At the HSE06 level, N(O)-Ga(Al) in θ-Al2O3 (charge 0, spin 1/2, on the Al site with 4 O at a mean 1.77 Å and the O site with 3 Al at a mean 1.79 Å, about C1 symmetry, nucleus: O with 3 Al at 1.76 to 1.89 Å, 2.6 Å from the atom with the most spin) shows a site-projected net spin of p character (PAW sphere) of 0.046 electrons.
According to HSE06, S on O's site next to Si on Hf's site in monoclinic HfO2 in P21/c (charge -1, spin 1/2, on the O site with 4 Hf at a mean 2.20 Å, about C1 symmetry, nucleus: O with 3 Hf at 2.08 to 2.15 Å, 2.72 Å from the atom with the most spin) (remark: this charge is never the stable one) has a site-projected net spin of p character (PAW sphere) of 0.013 electrons.
At the HSE06 level, N(B)-B(N) in h-BN (at the measured lattice, charge -1, spin 1/2, about C1 symmetry, nucleus: N with 3 B at 1.43 to 1.47 Å, 2.6 Å from the atom with the most spin) (remark: this charge is never the stable one) shows a site-projected net spin of p character (PAW sphere) of -0.012 electrons.
At the HSE06 level, H(i)-Fe(Ga) in monoclinic Ga2O3 (charge 0, spin 2, on the Ga site with 6 O at a mean 2.00 Å, about C1 symmetry, nucleus: O with 1 H at 0.99 Å, 2 Ga at 1.90 to 2.07 Å and 1 Fe at 2.30 Å, 2.3 Å from the atom with the most spin) shows a site-projected net spin of p character (PAW sphere) of 0.014 electrons.